DFT results

- orthorhombic Sr(OH)2·H2O (space group Pmc21, No. 26): DFT (r2SCAN) mass per unit volume 3.10 g/cm^3, energy above the lowest-energy combination of other phases -13 meV atom⁻¹, E_coh 4.10 eV/atom
- rhombohedral PaReO6 (space group R-3, No. 148): DFT (r2SCAN) mass per unit volume 6.92 g/cm^3, E_coh 6.40 eV/atom